Calculated properties

AsSeI [P2_1/c] by an independent-particle absorption spectrum (r2SCAN+rVV10, shifted to HSE06's gap) => photovoltaic efficiency limit for an absorber thickness of 100 nm 13.9 %, birefringence at a wavelength of 589 nm 1.124, refractive index at a wavelength of 589 nm 3.67, calculated absorption onset relative to the band gap 0.10 eV
CsScP2O7 [R3m] by r2SCAN meta-GGA => volumetric mass density 3.46 g/cm³, decomposition energy (negative if stable) 56 meV per atom, E_coh per atom 5.68 eV atom⁻¹
CaPd2Ga [Fm-3m] by r2SCAN meta-GGA => E_form -0.61 eV atom⁻¹
2H-SiC [P63mc] by r2SCAN+rVV10 => calculated E_gap 2.60 eV; vs experiment: band gap 3.3 eV (2H, 298 K, indirect, approximate)
Ba4PdTe3 [Im-3m] by derived from perturbation theory for the dielectric response (r2SCAN) => largest principal refractive index 3.36, average Born effective charge of Pd -2.22 e
HfMoSi [P-62m] by r2SCAN meta-GGA => average volume per atom 16.4 Å³ per atom
ZnGa2SiN4 [I-42m] by r2SCAN meta-GGA => highest hole effective mass in any crystal direction 1.83 mₑ, energy separation to the next band at the valence band maximum 0.99 eV, minimum energy separation to the next conduction band for states near the CBM 0.85 eV, minimum splitting between the top two valence bands near the VBM 0.09 eV, energy separation between the CBM and the opposite-spin conduction band edge 0.00 eV, abs(E_v↑ − E_v↓) 0.00 eV
LiBeP [P6_3mc] by DFT (PBEsol) => calculated direct gap E_g^dir 1.75 eV
Mg2SnGeP4 [I-4] by DFT-LDA => average volume per atom 22.8 Å³ per atom
BeSi3P2 [I-4m2] by r2SCAN meta-GGA => volumetric mass density 2.40 g/cm³, decomposition energy (negative if stable) 44 meV per atom, E_coh per atom 4.35 eV atom⁻¹
Li2BeSbH [R3m] by DD-r2SCANH with spin-orbit coupling => minimum direct energy gap less the fundamental gap with the dielectric-dependent hybrid DD-r²SCANH 1.02 eV
CaPdTe [F-43m] by derived from perturbation theory for the dielectric response (r2SCAN) => largest principal refractive index 3.32, average Born effective charge of Pd -0.29 e